Computed values

- orthorhombic La2Mg4PdPt (space group Amm2): SOGGA E_form -0.55 eV per atom
- HfWO4 (space group I41md): DFT (LDA) (remark: doubtful: it includes the strain energy of another functional's geometry) E_form -2.99 eV per atom
- tetragonal PdTi5 (space group P4/mmm): r²SCAN+rVV10 E_form -0.18 eV per atom
- Y3Sc3AsS5 (space group Cm): DFT-r2SCAN E_form -2.13 eV per atom
- rhombohedral AsBa2GePd6 (space group R-3m): DFT-PBEsol E_form -0.63 eV per atom
- hexagonal Al3IrNi2Y3 (space group P-62m): DFT (LDA) (remark: doubtful: it includes the strain energy of another functional's geometry) E_form -0.70 eV per atom
- rhombohedral Br6Cu2Te (space group R-3): r²SCAN+D3(BJ) E_form -0.54 eV per atom
- Ti2OsRu3Si2 (space group Pn-3m): MS-PBEl E_form -0.87 eV per atom
- monoclinic HfS2Se2Ta (space group C2/m): PET-MAD-S 1.6 (machine-learned potential) (remark: doubtful: it includes the strain energy of another functional's geometry) E_form -1.33 eV per atom
- rhombohedral ordered AlAs0.5Sb0.5 (space group R-3m): BEEF-vdW (remark: doubtful: it includes the strain energy of another functional's geometry) E_form -0.03 eV per atom
- tetragonal As4Cu4Ge3SiZr4 (space group I-42m): PET-OMat-S (machine-learned potential) E_form -0.60 eV per atom
- tetragonal FePPd (space group P4/nmm): rev-vdW-DF2 (remark: doubtful: it includes the strain energy of another functional's geometry) E_form -0.53 eV per atom
- TaRh3 (space group P63/mmc): WC (remark: doubtful: it includes the strain energy of another functional's geometry) E_form -0.60 eV per atom
- tetragonal GeNi2SbZr2 (space group I-42d): SevenNet-l3i5 (machine-learned potential) E_form -0.73 eV per atom
- tetragonal Sn2Ta (space group I4/mcm): optB88-vdW (remark: doubtful: it includes the strain energy of another functional's geometry) E_form 0.16 eV per atom
- tetragonal CoHf5Zn4 (space group P4/mmm): DFT (LDA) (remark: doubtful: it includes the strain energy of another functional's geometry) E_form -0.21 eV per atom
- Ag2PO4 (space group Fddd): DFT-HSE06 (remark: doubtful: it includes the strain energy of another functional's geometry) E_form -1.16 eV per atom
- rhombohedral ordered AlP0.5As0.5 (space group R-3m): MS-PBEl (remark: doubtful: it includes the strain energy of another functional's geometry) E_form -0.28 eV per atom
- tetragonal CoIr5Nb2 (space group I4/mmm): DFT-HSE06 E_form -0.59 eV per atom
- Fe6Co3PtNi2 (space group P4/mmm): DFT-r2SCAN (remark: doubtful: it includes the strain energy of another functional's geometry) E_form -0.11 eV per atom
- tetragonal Co4MnNi4 (space group I4/mmm): DFT-PBEsol E_form 0.02 eV per atom
- NaScP2S6 (space group Fdd2): TPSS (remark: doubtful: it includes the strain energy of another functional's geometry) E_form -0.91 eV per atom
- NaLi3Cu2As2 (space group Pm): DFT-HSE06 (remark: doubtful: it includes the strain energy of another functional's geometry) E_form -0.53 eV per atom
- rhombohedral barium hexafluorotitanate (BaTiF6) (space group R-3m): r²SCAN+D3(BJ)+SOC (remark: doubtful: it includes the strain energy of another functional's geometry) E_form -3.98 eV per atom
- orthorhombic manganese selenate (MnSeO4) (space group Cmcm): DFT (LDA) (remark: doubtful: it includes the strain energy of another functional's geometry) E_form -1.03 eV per atom
- Hf2ZrSnS8 (space group Pm): vdW-DF-C09 (remark: doubtful: it includes the strain energy of another functional's geometry) E_form -1.47 eV per atom
- triclinic Fe2SSb2Se (space group P-1): MS-PBEl (remark: doubtful: it includes the strain energy of another functional's geometry) E_form -0.26 eV per atom
- BaSrCrO4 (space group P21/m): r²SCAN+rVV10 (remark: doubtful: it includes the strain energy of another functional's geometry) E_form -2.80 eV per atom
- hexagonal AlSc2Zn3 (space group P6_3/mmc): MS-B86bl (remark: doubtful: it includes the strain energy of another functional's geometry) E_form -0.41 eV per atom
- hexagonal GeRhSc (space group P-62m): r²SCAN+SOC E_form -1.06 eV per atom
- tetragonal InMg2PtSr (space group I4mm): r²SCAN+SOC (remark: doubtful: it includes the strain energy of another functional's geometry) E_form -0.58 eV per atom
- triclinic B2CdO14P2Zn5 (space group P1): SevenNet-l3i5 (machine-learned potential) E_form -1.89 eV per atom